Simulation summary

Calculations on a surface Si atom (bonded to F and 2 Si, and to F of the adsorbate; 1.5 Å below the adsorbate-free surface's top heavy atom; one of 2 alike) beside reacted SF6 (split into F4S (with no bond to the surface) and 2 × F (on Si)) on Si(100)-(2×1), with one F on each dimer atom (coverage 0.85 per nm²) with r2SCAN+rVV10 (remark: other products may be lower) yield a silicon–fluorine bond length of 1.60 Å, a length of the Si–Si bond of 2.34 Å and a Si(surface)-F(adsorbate) bond distance of 1.58 Å.